r2SCAN+rVV10 predicts that K3NdTb2S6 (space group C2/m) has a volume of 26.2 Å³ per atom.